DFT results

[rigid-ion Morse (force field)] GeSi₂O₆ (space group C222) (remark: without LO-TO splitting): top optical phonon = 1078 cm⁻¹
[GGA-PBE] MgZnSe₂ (space group R3̄m), +2% axial strain in the [0001] direction: lowest optical phonon at the zone centre (negative if imaginary) = 34.29 cm⁻¹